{"compound": "HfO3Rb2", "space_group": "Cmcm", "method": "HSE", "calculated minimum vertical gap between the valence and conduction bands [eV]": 5.08, "bandgap calculated with spin–orbit coupling (SOC) [eV]": 5.04}